DFT results

hexagonal La2O3, Al_{La}–F_{O} center, charge 0, spin 1/2, on the O site with 6 La at a mean 2.73 Å, about C1 symmetry, nucleus: La with 7 O at 2.33 to 2.74 Å, 3.86 Å from the atom with the most spin
functional: PBEsol on HSE06 geometries
remark: the cell is far too small for this state; the isotropic part lacks core polarization
isotropic part of the ¹³⁹La hyperfine tensor: 23.2 MHz
anisotropic HF constant b of ¹³⁹La (defined by A∥ = a + 2b): -0.32 MHz

ZrSiO4 in #141, La_{Zr}–H_{i} center, charge +2, spin 1, about C1 symmetry, nucleus: La with 8 O at 2.32 to 2.48 Å and 1 H at 2.67 Å, part of the defect, 4.73 Å from the atom with the most spin
functional: r²SCAN on HSE06 geometries
remark: the defect's images may have set the spin's place; the isotropic part lacks core polarization
isotropic part of the ¹³⁹La hyperfine tensor: 28.4 MHz
anisotropic HF constant b of ¹³⁹La (defined by A∥ = a + 2b): 10.6 MHz

monoclinic HfO2 in P21/c, La on Hf's site next to Sn on Hf's site, charge 0, spin 1/2, about C1 symmetry, nucleus: La with 7 O at 2.23 to 2.48 Å, part of the defect, 4.45 Å from the atom with the most spin
functional: hybrid DFT (HSE06)
remark: the isotropic part lacks core polarization
isotropic part of the ¹³⁹La hyperfine tensor: 86.9 MHz
anisotropic HF constant b of ¹³⁹La (defined by A∥ = a + 2b): 24.0 MHz

ordered Hf0.5Zr0.5O2 in #7, La_{Zr}–W_{Hf} center, polar orthorhombic phase, Hf and Zr in alternate (001) planes, charge -1, spin 1, about C1 symmetry, nucleus: La with 8 O at 2.24 to 2.90 Å, part of the defect, 3.76 Å from the atom with the most spin
functional: r²SCAN on HSE06 geometries
remark: hardly checked against measurements for such a metal; the isotropic part lacks core polarization
isotropic part of the ¹³⁹La hyperfine tensor: -0.12 MHz
anisotropic HF constant b of ¹³⁹La (defined by A∥ = a + 2b): -0.58 MHz

monoclinic ZrO2 in P21/c, F on O's site next to La on Zr's site, charge +1, spin 1/2, on the O site with 3 Zr at a mean 2.09 Å, about C1 symmetry, nucleus: La with 6 O at 2.29 to 2.44 Å and 1 F at 2.32 Å, part of the defect, 2.36 Å from the atom with the most spin
functional: DD-PBE0 on HSE06 geometries
remark: a lower, rearranged state exists; the isotropic part lacks core polarization
isotropic part of the ¹³⁹La hyperfine tensor: 114 MHz
anisotropic HF constant b of ¹³⁹La (defined by A∥ = a + 2b): 39.5 MHz